Compound & Symmetry & Functional & Result \\
\hline
Ca2AuSi & P21/m & r2SCAN & nearest-neighbour bond length d(Au–Si) 2.57 Å; nearest-neighbour bond length d(Ca–Au) 3.02 Å \\
Ti4CuZnC2 & P-6m2 & r2SCAN & volume dependence of the magnetic moment, ∂ln m/∂ln V 4.01; K 138 GPa \\
ZrCo$_{4}$Ag & F-43m, no. 216 & r2SCAN & real permittivity ε′ at 633 nm -5.2; imaginary part of the relative permittivity at 633 nm 21 \\
Ba6IrAg & P-31c & r2SCAN & ⟨V$_{Bader}$⟩(Ba) 50.9 Å³; ⟨V$_{Bader}$⟩(Ir) 52.2 Å³; ⟨V$_{Bader}$⟩(Ag) 56.4 Å³ \\
ScTa$_{4}$S$_{8}$ & P6$_{3}$/mmc, no. 194 & r2SCAN & L* (CIELAB colour) 64; a* value 5; b* coordinate in CIELAB colour space 0.00; C*$_{ab}$ 5 \\
Y$_{3}$Ag$_{2}$Ga$_{4}$ & C2/m, no. 12 & r2SCAN & ε″ (interband, 0.5 eV) 36; ε″ (interband, 0.75 eV) 24; ε″ (interband, 1 eV) 25; ε″ (interband, 1.25 eV) 40; ε″ (interband, 1.5 eV) 28; ε″ (interband, 2 eV) 16 \\
Ag$_{2}$Sb & C2/m, no. 12 & r2SCAN & ⟨V$_{Bader}$⟩(Ag) 18.4 Å³; ⟨V$_{Bader}$⟩(Sb) 25.1 Å³ \\
BaRuAl$_{4}$ & Pmma, no. 51 & r2SCAN & average interband ε₂ between 800 and 2500 nm 23 \\
Pd$_{2}$Ag$_{3}$Au$_{2}$ & C2/m, no. 12 & r2SCAN & formation energy from the elements -0.11 eV/atom \\
Ca$_{2}$NiZn & P2$_{1}$/m, no. 11 & r2SCAN & Ca-3d N(E$_{F}$) per eV per Ca atom 0.44; Ni-3d N(E$_{F}$) per eV per Ni atom 0.40; Zn-3d N(E$_{F}$) per eV per Zn atom 0.008 \\
ScMgB & R-3m & r2SCAN & Fermi-level density of states 0.66 per eV per atom \\
Y$_{3}$SbSe & Pnma, no. 62 & r2SCAN+rVV10 & Y-4d N(E$_{F}$) per eV per Y atom 0.71; Sb-5s N(E$_{F}$) per eV per Sb atom 0.012; Sb-5p N(E$_{F}$) per eV per Sb atom 0.064; Se-4p N(E$_{F}$) per eV per Se atom 0.068 \\
Na$_{2}$Mn$_{2}$TaSe$_{6}$ & C2/m, no. 12 & r2SCAN & per-atom electron population of the occupied Mn(3d) states 5.3; Mn 3d-band center vs. E$_{F}$ (occupied states) -3.34 eV; per-atom electron population of the occupied Ta(5d) states 3.5; per-atom electron population of the occupied Se(4p) states 4.8; Se 4p-band center vs. E$_{F}$ (occupied states) -3.01 eV \\
Hf$_{2}$MnRh & P4/mmm, no. 123 & r2SCAN & ε″ (interband, 0.5 eV) 25; ε″ (interband, 0.75 eV) 25; ε″ (interband, 1 eV) 25; ε″ (interband, 1.25 eV) 21; ε″ (interband, 1.5 eV) 24; ε″ (interband, 2 eV) 22 \\
Ho2In & P63/mmc & r2SCAN & reflection dip wavelength λ$_{dip}$ 390 nm; reflectance at the dip 40 % \\
Y$_{2}$Rh$_{3}$Al$_{9}$ & C2/c, no. 15 & r2SCAN & nearest-neighbour bond length d(Rh–Al) 2.54 Å; nearest-neighbour bond length d(Y–Al) 3.01 Å \\